Calculated properties

compound & space group & method & remark & Pugh's ductility index (B/G) & longitudinal sound velocity [km/s] & sound velocity vT (shear mode) [km/s] & average speed of sound [km/s] & characteristic Debye temperature Θ [K] & glass limit of κ_lat [W/mK] \\
\hline
RuPdPt4 & P4/mmm & DFT-r2SCAN & metallic, and in good metals electrons carry most of the heat & 2.83 & 4.61 & 2.26 & 2.54 & 307 & 0.84 \\
strontium bismuth oxide Sr6Bi3O2 & I4/mmm, No. 139 & r2SCAN+rVV10 & metallic, and in good metals electrons carry most of the heat & 2.27 & 3.37 & 1.78 & 1.98 & 189 & 0.39 \\
Mg2GeBr6 & P-31m & r2SCAN+rVV10 & - & 1.82 & 2.98 & 1.68 & 1.87 & 184 & 0.39 \\
BaPr2PdO5 & P4/mbm & DFT-r2SCAN & - & 2.26 & 5.34 & 2.82 & 3.15 & 377 & 0.99 \\
magnesium chromium titanium sulfide Mg2CrTi3S8 & R-3m, No. 166 & DFT-r2SCAN & - & 3.17 & 6.22 & 2.93 & 3.30 & 364 & 0.92 \\
Cu(O2)F2 & C2/m & r2SCAN+rVV10 & - & 2.05 & 3.33 & 1.81 & 2.02 & 255 & 0.70 \\
Sc6Zn5Al & Cmmm & DFT-r2SCAN & metallic, and in good metals electrons carry most of the heat & 1.61 & 5.68 & 3.31 & 3.67 & 412 & 0.97 \\
barium rhodium boride BaRh2B2 & Fddd, No. 70 & DFT-r2SCAN & metallic, and in good metals electrons carry most of the heat & 2.30 & 5.34 & 2.80 & 3.13 & 370 & 0.96 \\
Fe5Si3O12 & Cc, No. 9 & r2SCAN+U & - & 2.43 & 7.46 & 3.85 & 4.31 & 592 & 1.8 \\
WPd2Cu & P4/mmm & DFT-r2SCAN & metallic, and in good metals electrons carry most of the heat & 2.34 & 4.99 & 2.61 & 2.92 & 359 & 0.97 \\
CrFePd4 & P4/mmm & DFT-r2SCAN & metallic, and in good metals electrons carry most of the heat & 2.54 & 4.97 & 2.52 & 2.83 & 347 & 0.94 \\
yaroshevskite (Cu9V4O18Cl2) & - & DFT-r2SCAN & - & 1.99 & 4.86 & 2.67 & 2.97 & 373 & 1.0 \\
Nb-V-Mo compound Nb2V4Mo3 & C2/m, No. 12 & DFT-r2SCAN & metallic, and in good metals electrons carry most of the heat & 4.03 & 5.62 & 2.42 & 2.74 & 330 & 0.95 \\
Sr2Ga7Si & P-4m2 & DFT-r2SCAN & metallic, and in good metals electrons carry most of the heat & 2.00 & 4.25 & 2.33 & 2.59 & 280 & 0.65 \\
YBiO2Se & P21/m, No. 11 & DFT-r2SCAN & - & 2.88 & 4.27 & 2.08 & 2.34 & 260 & 0.65 \\
lanthanum gold telluride La6AuTe2 & P-62m, No. 189 & r2SCAN+rVV10 & metallic, and in good metals electrons carry most of the heat & 1.76 & 3.36 & 1.91 & 2.12 & 200 & 0.40 \\
ErNiSn & Pnma & DFT-r2SCAN & metallic, and in good metals electrons carry most of the heat & 2.15 & 4.12 & 2.21 & 2.47 & 272 & 0.65 \\
Cd4Te3Se & Pmm2 & r2SCAN+rVV10 & - & 3.26 & 3.32 & 1.55 & 1.74 & 162 & 0.35 \\
LaZnSbO & P4/nmm & DFT-r2SCAN & - & 2.42 & 3.93 & 2.03 & 2.27 & 244 & 0.58 \\
Fe-Pt-Cu compound FePtCu & Imm2, No. 44 & DFT-r2SCAN & metallic, and in good metals electrons carry most of the heat & 2.65 & 4.75 & 2.38 & 2.67 & 337 & 0.95 \\
Ca-In-Ga compound CaInGa & P63mc, No. 186 & DFT-r2SCAN & metallic, and in good metals electrons carry most of the heat & 1.21 & 4.49 & 2.81 & 3.10 & 320 & 0.68 \\
Al2CO & I-42d, No. 122 & DFT-r2SCAN & - & 1.87 & 9.68 & 5.40 & 6.02 & 801 & 2.3 \\
RbLiZnO2 & I-4m2 & DFT-r2SCAN & - & 2.12 & 4.51 & 2.42 & 2.71 & 334 & 0.90 \\
bismuth iridium sulfide BiIrS & P213, No. 198 & DFT-r2SCAN & - & 1.68 & 4.50 & 2.59 & 2.88 & 317 & 0.74 \\